Calculations on AlAgNiZr in P-3m1 with hybrid DFT (HSE06) yield a formation energy of -0.39 eV/atom. With DFT (PBEsol), we obtain for MgPb2SSe2 in Imm2 a volume of 24.9 Å³/atom. With DFT (PBEsol), we obtain for AlZr2Sc in I-4m2 a bulk modulus of 91 GPa. Calculations on CdPbAgNaCl6 in R3 with DFT (PBEsol) yield a volume of 25.6 Å³/atom. With MS2, we obtain for AlGa2In2As5 in R3m (remark: doubtful: it includes the strain energy of another functional's geometry) a formation energy of -0.32 eV/atom. With DFT (r2SCAN), we obtain for YWO4 in Cmmm (-1% biaxial strain in the (001) plane) a lattice constant a of 6.732 Å, a lattice constant b of 6.872 Å, a lattice constant c of 3.325 Å, a density of 7.270 g/cm³, a mean distance to the nearest neighbour of 1.993 Å and a shortest distance from O to its first shell of neighbours of 1.880 Å. With SevenNet-l3i5 (machine-learned potential), we obtain for ZnAlCu2Mg8 in P422 (ε_[001] = +1%, uniaxial) a lowest optical phonon at the zone centre (negative if imaginary) of 91.78 cm⁻¹. With AM05, we obtain for WCo3Al2 in P4/mmm (-1.5% biaxial strain in the (001) plane) a volume of 11.4 Å³/atom. With LAK, we obtain for ZrHfCa2As4 in P2/m a calculated band gap of 0.00 eV. Calculations on 1T-SnSe2 (applied [11-20]–[1-100] shear of +4.5%) with PET-OMat-S+D3(BJ) (machine-learned potential) yield an energy relative to the unstrained cell of 5.744 meV/atom and a shear stress of 1.569 GPa. With PET-OMat-S (machine-learned potential), we obtain for TiRh2Ge2 in I4/mmm an elastic constant C44 of 8.70 GPa, a Poisson's ratio (Hill average) of 0.414, a longitudinal speed of sound in a polycrystal of 4.750 km/s, a transverse speed of sound in a polycrystal of 1.816 km/s and an elastic Debye temperature of 242.0 K. With AM05, we obtain for CsMgAgS2 in Cmme a mean electron effective mass of 0.43 m_e.